Computed values

amorphous phase of InGaZnO4 (3 K/ps quench), In atom (bonded to 5 O; 2.65 Å from the defect) at interstitial H (charge -1; as a hydroxyl; nearest metals Zn at 2.4 Å, Ga at 2.5 Å, In at 2.6 Å, In at 2.7 Å and Zn at 3.0 Å); DFT (r2SCAN) (remark: not checked against measurements; a learned potential made the glass; it may ionize in a larger cell; metals trap two of the electrons, and in HSE06 such forms are almost never as stable as charge +1; includes a lasting rearrangement of the glass; without the cell's charged background, about 0.2 eV higher per unit of positive charge; with the core hole its sign may differ); In 1s BE shift (initial state only) vs. mean In BE of the defect-free film 0.51 eV; ΔEB(In 1s, initial state) with respect to the same site in the defect-free cell -0.04 eV
amorphous In2O3 (a-In2O3), In atom (bonded to 5 O; 3.90 Å from the defect) at an O vacancy (charge 0; the missing O was bonded to 3 In; nearest metals In at 1.9 Å, In at 2.4 Å, In at 3.1 Å, In at 3.7 Å and In at 3.8 Å); DFT (r2SCAN) (remark: not checked against measurements; a learned potential made the glass; the structure isn't a minimum in HSE06; it may ionize in a larger cell; includes a lasting rearrangement of the glass; with the core hole its sign may differ); In 1s BE shift (initial state only) vs. mean In BE of the defect-free film -0.19 eV; ΔEB(In 1s, initial state) with respect to the same site in the defect-free cell -0.18 eV
a-In–Ga–Zn–O with cation ratio In:Ga:Zn = 4:2:3, In atom (bonded to 6 O; 3.50 Å from the defect) at interstitial H (charge -1; as a hydroxyl; nearest metals Ga at 2.3 Å, Zn at 2.5 Å, Zn at 2.5 Å, Zn at 2.5 Å and Ga at 2.6 Å); DFT (r2SCAN) (remark: not checked against measurements; a learned potential made the glass; it may ionize in a larger cell; metals trap two of the electrons, and in HSE06 such forms are almost never as stable as charge +1; without the cell's charged background, about 0.2 eV higher per unit of positive charge; with the core hole its sign may differ); In 1s BE shift (initial state only) vs. mean In BE of the defect-free film 0.10 eV; ΔEB(In 1s, initial state) with respect to the same site in the defect-free cell 0.09 eV
amorphous oxide of In and Zn in the atomic ratio 2:1, In atom (bonded to 6 O; 3.24 Å from the defect) at an O vacancy holding one H (charge +1; as H on metal; the missing O was bonded to 3 In; nearest metals In at 2.0 Å, In at 2.1 Å, In at 2.8 Å, In at 3.3 Å and In at 3.7 Å); DFT (r2SCAN) (remark: not checked against measurements; a learned potential made the glass; without the cell's charged background, about 0.2 eV higher per unit of positive charge; with the core hole its sign may differ); In 1s BE shift (initial state only) vs. mean In BE of the defect-free film 0.18 eV; ΔEB(In 1s, initial state) with respect to the same site in the defect-free cell 0.07 eV